Simulation summary

| compound | space group | method | result |
|---|---|---|---|
| ScCu3O6 | Cmmm, No. 65 | r²SCAN | c-axis hole mass m_h,c 1.3 m_0; m_h* along a 1.8 m_0; b-axis hole effective mass 2.7 m_0 |
| SeF | P1, No. 1 | r²SCAN+rVV10 | hole effective mass m_h* at 11° from [100] 1.1 m_0; hole effective mass at 3° from the b axis 1.9 m_0; valence-band hole effective mass at an angle of 5° to the reciprocal axis c* 6.6 m_0 |
| OsAgCsCl6 | C2, No. 5 | r²SCAN+rVV10 | m_h* along a 1.5 m_0 |
| CdCs2H4 | Pnma, No. 62 | r²SCAN | m_h* along a 1.5 m_0; c-axis hole mass m_h,c 3.8 m_0; b-axis hole effective mass 8.9 m_0 |